Calculated properties

compound  space group  case  method  remark  result
PbCd3Se2Te2  No. 8  point defect As_Te (next to 4 Cd), 1/8 substitution  DD-PBE0  doubtful  total spin moment per cell 0.000 μ_B; highest spin magnetic moment among all atomic sites 0.000 μ_B
wolframite-type ScTaO4  P2/c  Se substituting for Ta, 1 in 4  DFT-PBEsol  -  total spin moment per cell 1 μ_B; highest spin magnetic moment among all atomic sites 0.144 μ_B
SnB2TiO6  No. 148  point defect Bi_Ti, 1/4 substitution  DFT-r2SCAN  -  total spin moment per cell 1 μ_B; highest spin magnetic moment among all atomic sites 0.212 μ_B
Mg2InSbN4  Pmn21  Ge substituting for Sb, 1 in 4  DFT-PBEsol  doubtful: the moment doesn't fit the electron count, so bands are partly filled on this k-mesh  total spin moment per cell 0.879 μ_B; highest spin magnetic moment among all atomic sites 0.127 μ_B
ordered BaZr0.5Ti0.5N2  No. 99  point defect C_N (next to 1 Zr), 1/16 substitution  mBEEF  doubtful  total spin moment per cell 1 μ_B
K2ZrF6  No. 15  point defect O_F (5-fold site), 1/24 substitution  r2SCAN+D3(BJ)-ATM  -  total spin moment per cell 1 μ_B; highest spin magnetic moment among all atomic sites 0.849 μ_B
Rb2KAt3  No. 164  point defect V_At⁰ (next to 3 K and 3 Rb), 24-atom simulation cell  DFT (LDA)  doubtful  total spin moment per cell 0.000 μ_B; highest spin magnetic moment among all atomic sites 0.000 μ_B
FrMnO6At  P312  neutral Fr interstitial, 27-atom cell  DFT-PBEsol  not the ground state  total spin moment per cell 8 μ_B; highest spin magnetic moment among all atomic sites 2.188 μ_B